First-principles data

## amorphous InGaZnO4 (cooled at 270 K/ps), H atom (of a hydroxyl; nearest O at 0.980 and 1.81 Å; its O has Ga at 1.87 Å (which has 4 O), Zn at 2.09 Å (5 O), Ga at 2.29 Å (5 O)) at interstitial H (charge -1; as a hydroxyl; nearest metals Ga at 2.3 Å, Ga at 2.3 Å, Zn at 2.4 Å, Zn at 2.5 Å and In at 3.2 Å)
r2SCAN meta-GGA results
remark: such values missed their lab check, which had only other elements; a learned potential made the glass; metals trap two of the electrons, and in HSE06 such forms are almost never as stable as charge +1; includes a lasting rearrangement of the glass
quadrupole coupling C_Q of ²H: 0.244 MHz
field-gradient asymmetry η: 0.07